First-principles data

Crystal & Space group & Case & Functional & Unit-cell edge length a [Å] & b-axis length [Å] & Lattice constant c [Å] & Average of the 15 shortest interatomic distances from the doping site [Å] & Lattice volume change on a per-atom basis [%] \\
\hline
Hf1 Pd1 Si1 & Pnma & Zr replacing Hf, substituted fraction x = 1/16 & r2SCAN & 6.581 & 3.867 & 7.568 & 3.047 & 0.157 \\